DFT results

With MGGAC, we obtain for Fe₄MnV₅ (No. 123) (+3% biaxial strain in the (001) plane, other dimensions held) (remark: doubtful) a net magnetization of 0.3 μB per atom.
Calculations on NpP (No. 187) with hybrid DFT (HSE06) yield a net magnetization of 2.0 μB per atom.
With hybrid DFT (HSE06), we obtain for Al₆NiRhCo₄ (No. 44) (+0.5% uniaxial strain along [001]) a net magnetization of 0.3 μB per atom.
Calculations on Ni₅Co (No. 123) (+1.5% biaxial strain in the (001) plane) with hybrid DFT (HSE06) yield a net magnetization of 1.0 μB per atom.
With DFT (LDA), we obtain for MnCo5Ga2 (I4/mmm) a net magnetization of 1.1 μB per atom.
With TASK, we obtain for ordered MoVS₀.₅Te₃.₅ (No. 156) (+1% uniaxial strain along [0001]) a net magnetization of 0.2 μB per atom.
With DFT (LDA), we obtain for Mn₂Sc (No. 227) (on the lattice of ScOs2) a net magnetization of 0.2 μB per atom.
Calculations on Co₃WMn (No. 9) (on the lattice of TaWCo3) with HISS yield a net magnetization of 1.6 μB per atom.
With MS2, we obtain for Sn₂FeBa₃O₉ (No. 164) a net magnetization of 0.3 μB per atom.
With TM, we obtain for Mn₂VGe (No. 123) a net magnetization of 0.2 μB per atom.
Calculations on Al₄NiPt₄Ru (No. 38) with DFT-PBEsol yield a net magnetization of 0.0 μB per atom.
With DFT-PBEsol, we obtain for VCsAs₂O₇ (No. 5) (+4.5% biaxial strain in the (010) plane) a net magnetization of 0.2 μB per atom.
With DFT (r2SCAN), we obtain for FeKO₃ (No. 221) (spins up-up-down) a net magnetization of 0.4 μB per atom.
With HSEsol, we obtain for Ga₂Mn₂Se₅ (No. 164) (remark: not the ground state) a net magnetization of 1.1 μB per atom.
Calculations on FePd2Zn (I4/mmm) (spins up-down-up-down) with DFT-PBEsol yield a net magnetization of 0.0 μB per atom.
With DFT-PBEsol, we obtain for Ba4TiRuO8 (Cmmm) (-1% uniaxial strain along [010]) a net magnetization of 0.1 μB per atom.